Calculated properties

second intermediate in the aqueous oxidation of the In-As bond of In(OH)2(H2O)-AsH2 (a cluster model of InAs) by H2O2 with H3O⁺, 3 further explicit waters, etchant at 1 mol/L, its parts already together, multistep oxidation; at this point: with the bond whole and a new group other than water on the metal after the oxidant has split
functional: ωB97M-V/SMD//B3LYP-D4
In-As WBO (bond to leaving group): 0.49
IAO charge on the central In atom: 1.47 e
IAO partial charge of the leaving arsenic atom: 0.76 e

second TS in the aqueous In-As bond-breaking reaction between H3PO4 and the InCl2(H2O)-AsH2 cluster model of InAs, 3 further explicit waters, etchant at 1 mol/L, a path on which the metal first binds the new group; at this point: 2 H transfers
functional: ωB97M-V/SMD//B3LYP-D4
In-As WBO (bond to leaving group): 0.72
IAO charge on the central In atom: 1.13 e
IAO partial charge of the leaving arsenic atom: 0.03 e